## zinc oxide (10$\bar{1}$0) grown on zinc diphosphide (001)
r2SCAN+rVV10 with HSE06 band edges results
valence offset (film less substrate): -1.69 eV
conduction offset (film less substrate): -1.29 eV

## Sr$_{3}$BiN (100) grown on rubidium chloride (100)
r2SCAN+rVV10 with HSE06 band edges results
valence offset (film less substrate): 5.08 eV
conduction offset (film less substrate): -0.49 eV

## SrCaSi (001) grown on strontium carbonate (100)
r2SCAN+rVV10 with HSE06 band edges results
valence offset (film less substrate): 4.50 eV
conduction offset (film less substrate): -1.06 eV

## magnesium germanium arsenide (101) grown on silver indium sulfide (101), lattice match 2
r2SCAN+rVV10 with HSE06 band edges results
remark: this method missed its lab check
valence offset (film less substrate): 0.68 eV
conduction offset (film less substrate): 0.74 eV